Computed values

spinel CuTi2S4 (space group Fd-3m) was studied in GGA-PBEsol, where its total magnetic moment per atom equals 0.00 μ_B/atom.